First-principles data

[BLYP] Ba2CdP2 (Cmc21) (remark: doubtful: it includes the strain energy of another functional's geometry): ΔHf = -1.06 eV/atom
[optB86b-vdW] MgLaAgIn (F-43m) (remark: doubtful: it includes the strain energy of another functional's geometry): ΔHf = -0.37 eV/atom
[HSE06] Sr2Pd (I4/mcm) (remark: doubtful: it includes the strain energy of another functional's geometry): ΔHf = -0.46 eV/atom
[rev-vdW-DF2] LaPdGe2Si (I4mm) (remark: doubtful: it includes the strain energy of another functional's geometry): ΔHf = -0.73 eV/atom